Computed values

Calculations on the amorphous HfO2 surface at a coverage of 6.7 F atoms per nm² with PBEsol ΔSCF on r2SCAN+rVV10 geometries (remark: its lab check passed, but had no case like this; one small patch, and a learned potential made the glass; the surface is metastable, as it has a lower form; its calibration, in a metal, may not carry over) yield a Hf 4f7/2 core ionization energy at an interior site around 7 Å deep (from the vacuum level, calibrated to one experimental peak) of 21.55 eV.